DFT results

fluorinated m-HfO2(-111) slab with 18.3 F atoms per nm² of surface, surface Hf atom (bonded to 3 O, 4 F and H; 2.2 Å below the adsorbate-free surface's top heavy atom) beside intact adsorbed SiH3(NiPr2), at a coverage of 0.76/nm² by r²SCAN ΔSCF on r²SCAN+rVV10 geometries (remark: its lab check passed, but had no case like this; the surface is metastable, as it has a lower form; a bond of the surface opens; less sure, as electrons probably drifted into a level that the hole pulls down; less sure for a transition metal in a compound) -> Hf 4f7/2 binding energy shift relative to the substrate peak 0.53 eV, final-state component of the Hf 4f7/2 CLS (referenced to the substrate line) -0.10 eV